DFT results

## AuSbSe2 (space group No. 166), on the lattice of AuIrSe2
MGGAC results
calculated VBM–CBM gap: 0.4 eV

## ZnO, -0.5% uniaxial strain along [1-100]
PBEsol results
softest optical mode frequency at q = 0 (negative if unstable): 87.78 cm^-1
mean κ_lat (T = 300 K): 46.55 W/(m·K)
κ_ph(300 K) perpendicular to the c axis: 44.87 W/(m·K)
κ_L along the c axis at room temperature: 49.91 W/(m·K)
average lattice thermal conductivity of the isotopically pure crystal at room temperature: 51.66 W/(m·K)
measured: unstrained ZnO (P63mc): thermal conductivity = 54 W/(m K) (single crystal, along c, 300 K); unstrained ZnO (hexagonal, P63mc): thermal conductivity = 54 W/(m K) (300 K, mean over crystal axes); unstrained ZnO (wurtzite, P63mc): thermal conductivity = 60 W/(m K) (in the basal plane)